Calculated properties

r2SCAN+rVV10 predicts that a neutral S atom on Si's site in clean Si(001)-2×1, with its top two layers of Ge (2.36 nm² cell) (remark: this method missed its lab check; includes a rearrangement of the surface; may include the trapping of the dopant's carrier; the dopant has lost some of that site's bonds) has an energy change on moving the atom from the ninth to the sixth layer of -0.17 eV.